First-principles data

PET-OMat-S (machine-learned potential) gives a 2D sheet of ordered PtS0.5Te0.5 (+1% uniaxial strain along the shortest lattice vector, other dimensions fixed) a strain energy of 0.806 meV atom⁻¹ and an in-plane uniaxial stress (+ tensile, − compressive) of 0.802 N/m. MACE-MPA-0+D3(BJ) (machine-learned potential) gives orthorhombic Mg4Zn3O7 (Imm2, orthorhombic) ((010) plane strained biaxially by +3%) a strain energy of 13.78 meV atom⁻¹ and a mean in-plane stress σ_∥ (positive = tensile) of 7.125 GPa. PET-MAD-S 1.6 (machine-learned potential) predicts that HfTiO4 (P21/c) (+1% uniaxial strain along [100]) has a strain energy of 0.673 meV atom⁻¹ and a uniaxial stress (tension positive) of 1.877 GPa. MACE-MPA-0 (machine-learned potential) predicts that orthorhombic CuInSSe (Pmm2, orthorhombic) (uniaxial strain ε = -1.5% along [100]) has a strain energy of 1.027 meV atom⁻¹ and a uniaxial stress (tension positive) of -0.935 GPa.